Computed values

Crystal & Symmetry & Method & Computed min. direct gap [eV] \\
\hline
H$_{2}$HfSe & R3m & HISS & 1.739 \\